Calculated properties

[collision theory for hard spheres 5 Å across] Sc(N(CH3)2)3 + Cl → Sc(CH3NCH2)(N(CH3)2)2 + HCl (gas-phase abstraction) (remark: not checked against measurements; no saddle was found, and the real rate may be far lower; the pair may be trapped as a complex): log10 of an upper bound on the rate constant in cm³ molecule⁻¹ s⁻¹ (100 °C, high-pressure limit) = -9.4, log10 of an upper bound on the rate constant in cm³ molecule⁻¹ s⁻¹ (200 °C, high-pressure limit) = -9.3, log10 of an upper bound on the rate constant in cm³ molecule⁻¹ s⁻¹ (300 °C, high-pressure limit) = -9.3, log10 of an upper bound on the rate constant in cm³ molecule⁻¹ s⁻¹ (400 °C, high-pressure limit) = -9.3
[collision-limit rate theory on r2SCAN-D4//ωB97X-D3(BJ)] ligand-exchange pathway from NbH3Cl2 + AlH3 to NbH4Cl + AlH2Cl in the gas phase (remark: not checked against measurements; no saddle was found, and the real rate may be far lower; the pair may be trapped as a complex): log10 of an upper bound on the rate constant in cm³ molecule⁻¹ s⁻¹ (100 °C, high-pressure limit) = -15.4, log10 of an upper bound on the rate constant in cm³ molecule⁻¹ s⁻¹ (200 °C, high-pressure limit) = -13.8, log10 of an upper bound on the rate constant in cm³ molecule⁻¹ s⁻¹ (300 °C, high-pressure limit) = -12.8, log10 of an upper bound on the rate constant in cm³ molecule⁻¹ s⁻¹ (400 °C, high-pressure limit) = -12.1
[collision-limit rate theory on PBE0-D3(BJ)//ωB97X-D3(BJ)] ligand-exchange pathway from CuI + BCl3 to CuCl + BCl2I in the gas phase (remark: not checked against measurements; no saddle was found, and the real rate may be far lower): log10 of an upper bound on the rate constant in cm³ molecule⁻¹ s⁻¹ (100 °C, high-pressure limit) = -19.0, log10 of an upper bound on the rate constant in cm³ molecule⁻¹ s⁻¹ (200 °C, high-pressure limit) = -16.8, log10 of an upper bound on the rate constant in cm³ molecule⁻¹ s⁻¹ (300 °C, high-pressure limit) = -15.4, log10 of an upper bound on the rate constant in cm³ molecule⁻¹ s⁻¹ (400 °C, high-pressure limit) = -14.4